Simulation summary

the (101) surface of tetragonal (P42/nmc) ZrO2 (indexed on the primitive cell, with water at a chemical potential of -1.0 eV from a free molecule's energy at 0 K, lowest termination found) was studied in r2SCAN+rVV10 (remark: not checked against measurements), where its water coverage equals 6.6 H2O per nm².
Within r2SCAN+rVV10, the (101) surface of polar orthorhombic (Pca21) Hf0.5Zr0.5O2 (polar axis c, with water at a chemical potential of -1.0 eV from a free molecule's energy at 0 K, lowest termination found, mean of both sides, with H⁺ taken off on the polarization's positive face and H⁺ added on its negative one) (remark: not checked against measurements) is found to have a water coverage of 8.2 H2O per nm².
the (110) surface of anatase (I41/amd) TiO2 (with water at a chemical potential of -1.5 eV from a free molecule's energy at 0 K, lowest termination found) was studied in r2SCAN+rVV10 (remark: not checked against measurements), where its water coverage equals 3.9 H2O per nm².
Within r2SCAN+rVV10, the (001)-oriented surface of orthorhombic Pca21 HfO2 (polar axis c, with water at a chemical potential of -1.0 eV from a free molecule's energy at 0 K, lowest termination found, mean of both sides, with H⁺ taken off on the polarization's positive face and H⁺ added on its negative one) (remark: not checked against measurements) is found to have a water coverage of 7.6 H2O per nm².